Crystal & Case & Theory & Remark & Result \\
\hline
β-Si$_3$N$_4$(0001) with Cl and NH coverages of 6.0 and 6.0 nm⁻² & etch step (*N)2(*NH)SiCl + HF(g) + HF(g) → (*N)(*NH)SiClF + *NH + HF(g) (HF breaking the Si-N back bond (to *N), with a second HF as the proton's relay), 1.50 nm² cell & HSE06-D3(BJ)//r2SCAN+rVV10 & r2SCAN+rVV10 missed its lab check on barriers; a higher saddle may lie on the way; the saddle covers only a later part of the step; the saddle covers only part of the step & energy barrier for the back reaction from the adsorbed product complex 1.52 eV \\
Ge(100)-(2×1) passivated with one F per dimer atom (two per dimer) & etch step (*Ge)GeF3 + Br(g) → *Ge• + GeBrF3(g) (Br• breaking the last Ge-Ge back bond; once the site has reacted with 2 F2), 1.28 nm² cell & HSE06-D3(BJ)//r2SCAN+rVV10 & this method missed its lab check on barriers; a barrierless path may exist; any barrier to the etchant's arrival is left out; its electronic state is in doubt; other bonds change too; semilocal DFT tends to lower or remove radicals' barriers; the saddle covers only a later part of the step; the saddle covers only part of the step & energy barrier of the back reaction from the adsorbed products 0.52 eV \\
O3≡Si• dangling bond near the SiO$_2$/Si(001) interface & 3.1 Å into the amorphous SiO2 from interface 1, total charge 0, reaction: Si• + H2O → Si-OH + H & r2SCAN+rVV10 & one path at one site in one model; the bonds that change differ from those named; the released atom ends up bonded, not free; not checked against measurements & E$_{TS}$ − E$_{FS}$ 1.54 eV \\
Si(100)-(2×1) passivated with one Cl per dimer atom (two per dimer) & etch step (*Si)2(*SiCl)SiCl + Cl(g) → (*Si)(*SiCl)SiCl2 + *Si• (Cl• breaking the Si-Si back bond; biaxially strained by -2%), 1.14 nm² cell & HSE06-D3(BJ)//r2SCAN+rVV10 & this method missed its lab check on barriers; a barrierless path may exist; a lower path may exist; its electronic state is in doubt; semilocal DFT tends to lower or remove radicals' barriers; the saddle may be that of another motion & reverse barrier from an intermediate 1.24 eV \\
(101)-oriented alpha-cristobalite SiO$_2$ with a silanol number of 4.9 OH/nm2 (all single silanols) & reaction Ge-O-H* + SiH3(NiPr2) → Ge-O-SiH3* + HNiPr2 (next cycle's ligand exchange; following O-H* + GeCl4 → O-GeCl3* + HCl and then O-GeCl3* + H2O → O-GeCl2(OH)* + HCl and then O-GeCl2(OH)* + H2O → O-GeCl(OH)2* + HCl and then O-GeCl(OH)2* + H2O → O-Ge(OH)3* + HCl; the grafted Ge is bonded to one O of the surface), 1.63 nm² cell & RPBE//r2SCAN+rVV10 & r2SCAN+rVV10 missed its lab check on barriers; a higher saddle may lie on the way; the saddle covers only a later part of the step; the saddle covers only part of the step & back-reaction barrier from the surface-bound products 0.87 eV \\
otherwise clean (2×1)-Si(001) with a lone Ge atom right below the active site & reaction SiH2Cl* → SiH2* + Cl* (decomposition of an adsorbed fragment; the group's Cl moves to a surface Si atom that is three or more bonds from its site, and its Si atom bonds to a surface Si atom that is two bonds from its site) at the two atoms of one dimer (Si-SiH2Cl and Si-Cl), 2.36 nm² cell & HSE06-D3(BJ)//r2SCAN+rVV10 & r2SCAN+rVV10 missed its lab check on barriers; a state with two lone dangling bonds may have a lower, spin-polarized form; the reference surface relaxed to a lower form & energy barrier of the reverse step 1.08 eV \\